{"compound": "BeZn₂Te₂Se", "space_group": "Cm", "method": "DFT (r2SCAN)", "transverse sound velocity v_t of the polycrystalline aggregate [km s⁻¹]": 2.380, "θ_D^el [K]": 271.0}
{"compound": "TiCu₂Ni₃", "space_group": "Imm2", "method": "SevenNet-l3i5 (machine-learned potential)", "transverse sound velocity v_t of the polycrystalline aggregate [km s⁻¹]": 2.871, "θ_D^el [K]": 417.8}
{"compound": "Fe₄CoPt₃", "space_group": "I4/mmm", "method": "DFT (PBEsol)", "transverse sound velocity v_t of the polycrystalline aggregate [km s⁻¹]": 2.660, "θ_D^el [K]": 378.1}
{"compound": "ordered Sr₀.₅Ca₀.₅AsP₂", "space_group": "P1", "method": "DFT (r2SCAN)", "transverse sound velocity v_t of the polycrystalline aggregate [km s⁻¹]": 2.808, "θ_D^el [K]": 328.1}
{"compound": "ordered BaGaAlSe₃.₅S₀.₅", "space_group": "Cm", "method": "PET-OMAD-S+D3(BJ) (machine-learned potential)", "transverse sound velocity v_t of the polycrystalline aggregate [km s⁻¹]": 1.924, "θ_D^el [K]": 214.7}
{"compound": "La₂Bi₂O₄TeSe", "space_group": "Pm", "method": "SevenNet-0 (machine-learned potential)", "transverse sound velocity v_t of the polycrystalline aggregate [km s⁻¹]": 1.505, "θ_D^el [K]": 179.7}
{"compound": "Sc₂LiAgHf₂Se₈", "space_group": "Imm2", "method": "PET-MAD-S 1.6 (machine-learned potential)", "transverse sound velocity v_t of the polycrystalline aggregate [km s⁻¹]": 1.879, "θ_D^el [K]": 215.8}
{"compound": "Rb₂Cd₂OSe₂", "space_group": "C2/m", "method": "DFT (PBEsol)", "transverse sound velocity v_t of the polycrystalline aggregate [km s⁻¹]": 1.649, "θ_D^el [K]": 183.4}